DFT results

| compound | system | theory | remark | a_iso(¹⁷O) [MHz] | anisotropic ¹⁷O hyperfine coupling constant b (A∥ = a + 2b) [MHz] |
|---|---|---|---|---|---|
| monoclinic hafnium dioxide | Nb_Hf–C_O center, charge 0, spin 1/2, on the O site with 4 Hf at a mean 2.20 Å, about C1 symmetry, nucleus: O with 3 Hf at 2.14 to 2.24 Å and 1 Nb at 2.23 Å, 2.53 Å from the atom with the most spin | r2SCAN on HSE06 geometries | this charge is never the stable one; in a test radical the isotropic part was over 25% off the all-electron value | -31.5 | -11.1 |